We ran r2SCAN meta-GGA on tetragonal In12Sn3Sb (indium tin antimonide) (P4/mmm) and found that its number of 5p electrons per tin atom in filled states is 2.3, its barycentre of the filled part of the Sn 5p band referenced to the Fermi energy is -2.96 eV, its number of 5s electrons per antimony atom in filled states is 1.7, its barycentre of the filled part of the Sb 5s band referenced to the Fermi energy is -8.80 eV, its number of 5p electrons per antimony atom in filled states is 3.2 and its barycentre of the filled part of the Sb 5p band referenced to the Fermi energy is -2.76 eV. We ran r2SCAN+rVV10 on C12H12N2O2 (P21/c) and found that its number of 2p electrons per carbon atom in filled states is 2.8, its centre of gravity of the occupied C 2p states with respect to the top of the valence band is -4.69 eV, its number of 1s electrons per hydrogen atom in filled states is 0.7, its centre of gravity of the occupied H 1s states with respect to the top of the valence band is -5.56 eV, its number of 2p electrons per oxygen atom in filled states is 4.8 and its centre of gravity of the occupied O 2p states with respect to the top of the valence band is -3.03 eV. When hexagonal BaZnSi (barium zinc silicide) (P63/mmc) is calculated with r2SCAN meta-GGA, the number of 5p electrons per barium atom in filled states is 6.0, the barycentre of the filled part of the Ba 5p band referenced to the Fermi energy is -13.66 eV, the number of 3d electrons per zinc atom in filled states is 10, the barycentre of the filled part of the Zn 3d band referenced to the Fermi energy is -7.31 eV, the number of 3p electrons per silicon atom in filled states is 4.2 and the barycentre of the filled part of the Si 3p band referenced to the Fermi energy is -1.73 eV. We ran r2SCAN+rVV10 on cubic Cs2MgSnBr6 (cesium magnesium tin bromide) (Fm-3m) and found that its number of 5p electrons per cesium atom in filled states is 6.0, its centre of gravity of the occupied Cs 5p states with respect to the top of the valence band is -7.52 eV, its number of 5s electrons per tin atom in filled states is 1.9, its centre of gravity of the occupied Sn 5s states with respect to the top of the valence band is -4.82 eV, its number of 5p electrons per tin atom in filled states is 1.4 and its number of 4p electrons per bromine atom in filled states is 5.6. We ran r2SCAN meta-GGA on Ga2Sn (P63/mmc) and found that its number of 5p electrons per tin atom in filled states is 2.0 and its barycentre of the filled part of the Sn 5p band referenced to the Fermi energy is -3.38 eV. We ran r2SCAN meta-GGA on tetragonal ScTiSb (scandium titanium antimonide) (P4/nmm) and found that its number of 5p electrons per antimony atom in filled states is 3.9 and its barycentre of the filled part of the Sb 5p band referenced to the Fermi energy is -3.62 eV. We ran r2SCAN+rVV10 on orthorhombic In3PS3 (Pmn21) and found that its number of 5s electrons per indium atom in filled states is 1.0, its centre of gravity of the occupied In 5s states with respect to the top of the valence band is -6.35 eV, its number of 5p electrons per indium atom in filled states is 1.6, its number of 3p electrons per phosphorus atom in filled states is 3.9, its centre of gravity of the occupied P 3p states with respect to the top of the valence band is -2.74 eV and its number of 3p electrons per sulfur atom in filled states is 4.6. When orthorhombic RbAc2I7 (rubidium actinium iodide) (Cmmm) is calculated with r2SCAN+rVV10, the number of 4p electrons per rubidium atom in filled states is 6.0, the centre of gravity of the occupied Rb 4p states with respect to the top of the valence band is -11.14 eV, the number of 6d electrons per actinium atom in filled states is 1.8, the number of 5f electrons per actinium atom in filled states is 0.5, the centre of gravity of the occupied Ac 5f states with respect to the top of the valence band is -2.31 eV and the number of 5p electrons per iodine atom in filled states is 5.3. We ran r2SCAN meta-GGA on benitoite-type KCaP3O9 and found that its number of 3p electrons per potassium atom in filled states is 6.0, its centre of gravity of the occupied K 3p states with respect to the top of the valence band is -10.77 eV, its number of 3p electrons per phosphorus atom in filled states is 1.1, its centre of gravity of the occupied P 3p states with respect to the top of the valence band is -5.65 eV, its number of 2p electrons per oxygen atom in filled states is 5.1 and its centre of gravity of the occupied O 2p states with respect to the top of the valence band is -2.82 eV. When cubic intermetallic TiW7 (Im-3m) is calculated with r2SCAN meta-GGA, the number of 3d electrons per titanium atom in filled states is 2.9, the barycentre of the filled part of the Ti 3d band referenced to the Fermi energy is -1.73 eV, the number of 5d electrons per tungsten atom in filled states is 5.0 and the barycentre of the filled part of the W 5d band referenced to the Fermi energy is -2.71 eV. We ran r2SCAN meta-GGA on tetragonal intermetallic Zr4Au3 (I4/mmm) and found that its number of 4d electrons per zirconium atom in filled states is 3.1, its barycentre of the filled part of the Zr 4d band referenced to the Fermi energy is -1.84 eV, its number of 5d electrons per gold atom in filled states is 9.5 and its barycentre of the filled part of the Au 5d band referenced to the Fermi energy is -5.24 eV. We ran r2SCAN meta-GGA on double perovskite Sr2DyNbO6 and found that its number of 5d electrons per dysprosium atom in filled states is 1.3, its centre of gravity of the occupied Dy 5d states with respect to the top of the valence band is -2.15 eV, its number of 4d electrons per niobium atom in filled states is 2.5, its centre of gravity of the occupied Nb 4d states with respect to the top of the valence band is -3.09 eV, its number of 2p electrons per oxygen atom in filled states is 5.0 and its centre of gravity of the occupied O 2p states with respect to the top of the valence band is -1.49 eV. We ran r2SCAN meta-GGA on tetragonal intermetallic Ni5Ga2Al (I4/mmm) and found that its number of 3d electrons per nickel atom in filled states is 8.9, its barycentre of the filled part of the Ni 3d band referenced to the Fermi energy is -2.01 eV, its number of 4s electrons per gallium atom in filled states is 1.1, its barycentre of the filled part of the Ga 4s band referenced to the Fermi energy is -7.93 eV, its number of 4p electrons per gallium atom in filled states is 2.5 and its barycentre of the filled part of the Ga 4p band referenced to the Fermi energy is -4.87 eV. When orthorhombic C8H18ClLiN2O4 (Fdd2) is calculated with r2SCAN+rVV10, the number of 2p electrons per carbon atom in filled states is 2.7, the centre of gravity of the occupied C 2p states with respect to the top of the valence band is -5.19 eV, the number of 2p electrons per oxygen atom in filled states is 4.8, the centre of gravity of the occupied O 2p states with respect to the top of the valence band is -3.03 eV, the number of 2p electrons per nitrogen atom in filled states is 3.0 and the centre of gravity of the occupied N 2p states with respect to the top of the valence band is -6.55 eV. When Ba2Mg15Ag2 (R-3m) is calculated with r2SCAN meta-GGA, the number of 5p electrons per barium atom in filled states is 6.0, the barycentre of the filled part of the Ba 5p band referenced to the Fermi energy is -13.74 eV, the number of 4d electrons per silver atom in filled states is 9.9 and the barycentre of the filled part of the Ag 4d band referenced to the Fermi energy is -4.66 eV. We ran r2SCAN+rVV10 on rhombohedral AlTe (aluminum telluride) (R-3m) and found that its number of 3p electrons per aluminum atom in filled states is 1.9, its number of 5s electrons per tellurium atom in filled states is 1.7, its centre of gravity of the occupied Te 5s states with respect to the top of the valence band is -11.64 eV, its number of 5p electrons per tellurium atom in filled states is 4.3 and its centre of gravity of the occupied Te 5p states with respect to the top of the valence band is -3.14 eV.